Simulation summary

Task: estimate the r2SCAN+rVV10 result for cubic CaHgSi (F-43m, cubic) (temperature: 300).
Answer: four-phonon contribution to the total scattering rate of heat-carrying phonons at 300 K (dispersion-corrected r2SCAN) 50 % and κ-weighted median phonon MFP (r2SCAN, BTE, 300 K) 25.0 nm